Simulation summary

intermetallic WVPd<sub>4</sub> (P4/mmm, #123) by DFT-PBEsol -> basal-plane ρλ 5.991 10⁻¹⁶ Ω m², c-axis resistivity–mean free path product 12.71 10⁻¹⁶ Ω m², Voigt-Reuss-Hill Poisson ratio ν<sub>VRH</sub> 0.316, longitudinal sound velocity v<sub>l</sub> (polycrystalline) 5.254 km s⁻¹, aggregate shear-wave velocity V<sub>S</sub> 2.726 km s⁻¹, elastic Debye temperature θ<sub>D</sub> 373.8 K
BaY2S3 (P-3m1) by DFT-PBEsol -> basal-plane ρλ 15.63 10⁻¹⁶ Ω m², Voigt-Reuss-Hill Poisson ratio ν<sub>VRH</sub> 0.259, longitudinal sound velocity v<sub>l</sub> (polycrystalline) 5.361 km s⁻¹, aggregate shear-wave velocity V<sub>S</sub> 3.057 km s⁻¹, elastic Debye temperature θ<sub>D</sub> 354.5 K
intermetallic Ti<sub>3</sub>TaZn<sub>2</sub> (P-3m1, #164) by DFT-PBEsol -> basal-plane ρλ 12.62 10⁻¹⁶ Ω m², c-axis resistivity–mean free path product 9.878 10⁻¹⁶ Ω m², Voigt-Reuss-Hill Poisson ratio ν<sub>VRH</sub> 0.318, longitudinal sound velocity v<sub>l</sub> (polycrystalline) 5.131 km s⁻¹, aggregate shear-wave velocity V<sub>S</sub> 2.652 km s⁻¹, elastic Debye temperature θ<sub>D</sub> 353.7 K
intermetallic Sr<sub>2</sub>CdCu (R3m, #160) by DFT-r2SCAN -> basal-plane ρλ 16.02 10⁻¹⁶ Ω m², c-axis resistivity–mean free path product 18.09 10⁻¹⁶ Ω m²
intermetallic Zr<sub>2</sub>WRh (P4/mmm, #123) by DFT-r2SCAN -> basal-plane ρλ 11.30 10⁻¹⁶ Ω m², c-axis resistivity–mean free path product 15.88 10⁻¹⁶ Ω m²
ruthenium germanide (RuGe) (R-3m, #166), on the lattice of PtGe by DFT-r2SCAN -> basal-plane ρλ 7.389 10⁻¹⁶ Ω m², c-axis resistivity–mean free path product 8.499 10⁻¹⁶ Ω m²
intermetallic HfCuGa<sub>2</sub> (P4/mmm, #123), on the lattice of TaCuGa2 by DFT-PBEsol -> basal-plane ρλ 16.35 10⁻¹⁶ Ω m², c-axis resistivity–mean free path product 10.25 10⁻¹⁶ Ω m²
ordered ZrAs<sub>0.5</sub>P<sub>0.5</sub> (R3m, #160) by DFT-PBEsol -> basal-plane ρλ 51.48 10⁻¹⁶ Ω m², Voigt-Reuss-Hill Poisson ratio ν<sub>VRH</sub> 0.253, longitudinal sound velocity v<sub>l</sub> (polycrystalline) 6.238 km s⁻¹, aggregate shear-wave velocity V<sub>S</sub> 3.586 km s⁻¹, elastic Debye temperature θ<sub>D</sub> 445.4 K
intermetallic SrPdAuAg (I-4m2, #119), on the lattice of CaPdAuAg by DFT-r2SCAN -> basal-plane ρλ 17.38 10⁻¹⁶ Ω m², c-axis resistivity–mean free path product 16.95 10⁻¹⁶ Ω m²
HfGaAl (P-6m2) by DFT-PBEsol -> basal-plane ρλ 17.97 10⁻¹⁶ Ω m², c-axis resistivity–mean free path product 7.402 10⁻¹⁶ Ω m²
intermetallic HfVW (P3m1, #156) by DFT-r2SCAN -> basal-plane ρλ 12.19 10⁻¹⁶ Ω m², c-axis resistivity–mean free path product 6.112 10⁻¹⁶ Ω m²
intermetallic W<sub>4</sub>Cu (I4/mmm, #139) by DFT-PBEsol -> basal-plane ρλ 11.12 10⁻¹⁶ Ω m², c-axis resistivity–mean free path product 14.79 10⁻¹⁶ Ω m², Voigt-Reuss-Hill Poisson ratio ν<sub>VRH</sub> 0.328, longitudinal sound velocity v<sub>l</sub> (polycrystalline) 4.936 km s⁻¹, aggregate shear-wave velocity V<sub>S</sub> 2.499 km s⁻¹, elastic Debye temperature θ<sub>D</sub> 338.7 K
ordered MgGe<sub>0.5</sub>Sn<sub>0.5</sub> (I4/mmm, #139) by DFT-PBEsol -> basal-plane ρλ 6.731 10⁻¹⁶ Ω m², c-axis resistivity–mean free path product 10.29 10⁻¹⁶ Ω m², Voigt-Reuss-Hill Poisson ratio ν<sub>VRH</sub> 0.399
intermetallic LaAgNiZn (R3m, #160), on the lattice of LaRhNiZn by DFT-PBEsol -> basal-plane ρλ 10.09 10⁻¹⁶ Ω m², c-axis resistivity–mean free path product 24.31 10⁻¹⁶ Ω m²
intermetallic YRuZn<sub>2</sub> (I4/mmm, #139) by DFT-r2SCAN -> basal-plane ρλ 13.36 10⁻¹⁶ Ω m², c-axis resistivity–mean free path product 16.12 10⁻¹⁶ Ω m²
intermetallic CaMg<sub>2</sub>Ni<sub>2</sub> (I4/mmm, #139) by DFT-PBEsol -> basal-plane ρλ 17.49 10⁻¹⁶ Ω m², c-axis resistivity–mean free path product 8.716 10⁻¹⁶ Ω m², Voigt-Reuss-Hill Poisson ratio ν<sub>VRH</sub> 0.320, longitudinal sound velocity v<sub>l</sub> (polycrystalline) 5.110 km s⁻¹, aggregate shear-wave velocity V<sub>S</sub> 2.631 km s⁻¹, elastic Debye temperature θ<sub>D</sub> 331.1 K
intermetallic VNi<sub>2</sub>Ga (P4/mmm, #123) by DFT-r2SCAN -> basal-plane ρλ 6.574 10⁻¹⁶ Ω m², c-axis resistivity–mean free path product 7.718 10⁻¹⁶ Ω m²
fcc Au, +3% uniaxial strain along [001], other dimensions held by DFT-r2SCAN -> basal-plane ρλ 8.712 10⁻¹⁶ Ω m², c-axis resistivity–mean free path product 8.570 10⁻¹⁶ Ω m², strain energy per atom 7.023 meV per atom, applied uniaxial stress (σ > 0 for tension) 4.411 GPa
intermetallic PtRh<sub>3</sub> (P4/mmm, #123) by DFT-PBEsol -> basal-plane ρλ 3.795 10⁻¹⁶ Ω m², c-axis resistivity–mean free path product 5.087 10⁻¹⁶ Ω m²
WCo (P4/mmm) by SG4 -> basal-plane ρλ 7.264 10⁻¹⁶ Ω m², c-axis resistivity–mean free path product 8.887 10⁻¹⁶ Ω m²
hafnium selenide (HfSe) (P6<sub>3</sub>/mmc, #194) by DFT-PBEsol -> basal-plane ρλ 23.84 10⁻¹⁶ Ω m², c-axis resistivity–mean free path product 27.39 10⁻¹⁶ Ω m², E − E(P-6m2) 91.49 meV per atom
intermetallic TiIr (P4/mmm, #123) by DFT (LDA) -> basal-plane ρλ 7.040 10⁻¹⁶ Ω m², c-axis resistivity–mean free path product 5.084 10⁻¹⁶ Ω m²
intermetallic CuNiSn (P4/nmm, #129) by DFT-PBEsol -> basal-plane ρλ 9.066 10⁻¹⁶ Ω m², c-axis resistivity–mean free path product 7.316 10⁻¹⁶ Ω m², Voigt-Reuss-Hill Poisson ratio ν<sub>VRH</sub> 0.355, longitudinal sound velocity v<sub>l</sub> (polycrystalline) 4.460 km s⁻¹, aggregate shear-wave velocity V<sub>S</sub> 2.116 km s⁻¹, elastic Debye temperature θ<sub>D</sub> 289.0 K
Zr2Ru (I4/mmm) by vdW-DF-cx -> basal-plane ρλ 7.717 10⁻¹⁶ Ω m², c-axis resistivity–mean free path product 19.17 10⁻¹⁶ Ω m²
ordered Hf<sub>1.5</sub>Ti<sub>0.5</sub>Rh (P4/mmm, #123) by DFT-PBEsol -> basal-plane ρλ 9.733 10⁻¹⁶ Ω m², c-axis resistivity–mean free path product 25.05 10⁻¹⁶ Ω m², Voigt-Reuss-Hill Poisson ratio ν<sub>VRH</sub> 0.334, longitudinal sound velocity v<sub>l</sub> (polycrystalline) 4.375 km s⁻¹, aggregate shear-wave velocity V<sub>S</sub> 2.186 km s⁻¹, elastic Debye temperature θ<sub>D</sub> 281.2 K
intermetallic LaRu<sub>2</sub>Zn<sub>3</sub> (P6/mmm, #191) by DFT-PBEsol -> basal-plane ρλ 25.50 10⁻¹⁶ Ω m², c-axis resistivity–mean free path product 7.290 10⁻¹⁶ Ω m², Voigt-Reuss-Hill Poisson ratio ν<sub>VRH</sub> 0.380
barium gold antimonide (Ba<sub>2</sub>AuSb) (P4/mmm, #123) by DFT-r2SCAN -> basal-plane ρλ 87.74 10⁻¹⁶ Ω m², c-axis resistivity–mean free path product 20.52 10⁻¹⁶ Ω m²
cadmium selenide (CdSe) (Fm-3m, #225), -2% biaxial strain in the (001) plane by DFT-PBEsol -> basal-plane ρλ 34.75 10⁻¹⁶ Ω m², c-axis resistivity–mean free path product 108.8 10⁻¹⁶ Ω m², strain energy per atom 7.731 meV per atom, mean in-plane stress σ<sub>∥</sub> (positive = tensile) -3.052 GPa
intermetallic BeAu<sub>2</sub> (I4/mmm, #139) by DFT-r2SCAN -> basal-plane ρλ 8.745 10⁻¹⁶ Ω m², c-axis resistivity–mean free path product 8.729 10⁻¹⁶ Ω m²
intermetallic Ti<sub>2</sub>WNi (P4/mmm, #123) by DFT-r2SCAN -> basal-plane ρλ 7.449 10⁻¹⁶ Ω m², c-axis resistivity–mean free path product 14.49 10⁻¹⁶ Ω m²
intermetallic TaAg<sub>3</sub> (P-6m2, #187) by DFT-r2SCAN -> basal-plane ρλ 8.703 10⁻¹⁶ Ω m²
intermetallic Zr<sub>3</sub>Zn (I4/mmm, #139) by DFT-r2SCAN -> basal-plane ρλ 19.62 10⁻¹⁶ Ω m², c-axis resistivity–mean free path product 24.68 10⁻¹⁶ Ω m²